r2SCAN+rVV10 predicts that MoOCl4 adsorbed on a full inhibitor layer of (dimethylamino)trimethylsilane (bound by SiMe3(NMe2) → SiC5H14N* + ½ H2; 2.0 per nm²), less one molecule per cell, on bare W(110) (1.48 nm² cell) has a d(Cl_ads–W_surf), shortest of 2.51 Å, a d(O_ads–W_surf), shortest of 1.97 Å, a d(Mo_ads–W_surf), shortest of 2.61 Å, a Δz of the precursor's Mo from the undisturbed layer's top heavy atom, positive above it of -2.6 Å and a net charge of the adsorbed molecule by Bader charge analysis of -2.40 e.